First-principles data

orthorhombic Al3 Ga1 Mn1 in Imma was studied in r²SCAN (remark: metallic, and in good metals electrons carry most of the heat), where its Pugh's ratio B/G equals 1.67, its longitudinal acoustic velocity equals 5.92 km/s, its transverse acoustic velocity equals 3.41 km/s, its v$_{m}$ equals 3.79 km/s, its Debye temperature (Θ$_{D}$) equals 450 K and its minimum phonon thermal conductivity equals 1.1 W/mK. Within r²SCAN, monoclinic Hf1 Pa8 S17 in C2/m is found to have a Hf magnetic moment of 0.11 μB.